CaNi2Si (P6_3/mmc, no. 194), after r2SCAN structural relaxation
functional: LAK + Boltzmann transport with a constant mean free path
remark: the same calculation in r2SCAN missed its lab check; so anisotropic that a polycrystal's value can lie far from the mean
effective carrier density derived from the magnitude of the averaged Hall coefficient at 295 K: 5.78 ×10²² cm⁻³
ratio of Hall mobility to mean free path (in nm) at 295 K: 1.06 cm²/Vs

Hf2PdSb3 (P-4m2, no. 115), after r2SCAN structural relaxation
functional: r2SCAN + Boltzmann transport with a constant mean free path
remark: this method missed its lab check; so anisotropic that a polycrystal's value can lie far from the mean
effective carrier density derived from the magnitude of the averaged Hall coefficient at 295 K: 1.20 ×10²² cm⁻³
ratio of Hall mobility to mean free path (in nm) at 295 K: 2.67 cm²/Vs

GePdSc (P-62m, no. 189), after r2SCAN structural relaxation
functional: LAK + Boltzmann transport with a constant mean free path
remark: the same calculation in r2SCAN missed its lab check
effective carrier density derived from the magnitude of the averaged Hall coefficient at 295 K: 15.7 ×10²² cm⁻³
ratio of Hall mobility to mean free path (in nm) at 295 K: 0.275 cm²/Vs

IrLaP (I4_1md, no. 109), after r2SCAN structural relaxation
functional: r2SCAN + Boltzmann transport with a constant mean free path
remark: this method missed its lab check
effective carrier density derived from the magnitude of the averaged Hall coefficient at 295 K: 2.97 ×10²² cm⁻³
ratio of Hall mobility to mean free path (in nm) at 295 K: 1.08 cm²/Vs

AuCuSn (I4/mmm, no. 139), after r2SCAN structural relaxation
functional: r2SCAN+SOC + Boltzmann transport with a constant mean free path
remark: the same calculation in r2SCAN missed its lab check
effective carrier density derived from the magnitude of the averaged Hall coefficient at 295 K: 11.3 ×10²² cm⁻³
ratio of Hall mobility to mean free path (in nm) at 295 K: 0.495 cm²/Vs

Sb3SeZr5 (P6_3/mcm, no. 193), after r2SCAN structural relaxation
functional: LAK + Boltzmann transport with a constant mean free path
remark: the same calculation in r2SCAN missed its lab check
effective carrier density derived from the magnitude of the averaged Hall coefficient at 295 K: 6.52 ×10²² cm⁻³
ratio of Hall mobility to mean free path (in nm) at 295 K: 0.459 cm²/Vs

tetragonal dimolybdenum boride, after r2SCAN structural relaxation
functional: r2SCAN + Boltzmann transport with a constant mean free path
remark: this method missed its lab check; the lattice has imaginary phonons at 295 K in one or more functionals
effective carrier density derived from the magnitude of the averaged Hall coefficient at 295 K: 5.51 ×10²² cm⁻³
ratio of Hall mobility to mean free path (in nm) at 295 K: 1.47 cm²/Vs

IrSiTa (Pnma, no. 62), structure optimized with r2SCAN, axes chosen so that c > a > b
functional: PBEsol + Boltzmann transport with a constant mean free path
remark: the same calculation in r2SCAN missed its lab check
effective carrier density derived from the magnitude of the averaged Hall coefficient at 295 K: 3.09 ×10²² cm⁻³
ratio of Hall mobility to mean free path (in nm) at 295 K: 0.452 cm²/Vs